Calculated properties

Q: What does DFT (PBEsol) give for B4TaTi (space group Pmma) (2 + 2 superlattice)?
A: The N(E) within ~0.4 eV of E_F is 0.235 states/eV per atom, the shear modulus (VRH average) is 256.7 GPa, the VRH-averaged elastic modulus E is 596.5 GPa, the ν_H is 0.162, the longitudinal acoustic velocity (polycrystalline average) is 8.575 km s⁻¹ and the polycrystalline transverse sound velocity is 5.448 km s⁻¹.

Task: estimate the HISS result for ordered Hf1.5Ti1.5In (space group C222) (remark: doubtful: the average over energy may be far from the value at the Fermi level itself, and can even change the other way).
Answer: N(E) within ~0.4 eV of E_F 0.593 states/eV per atom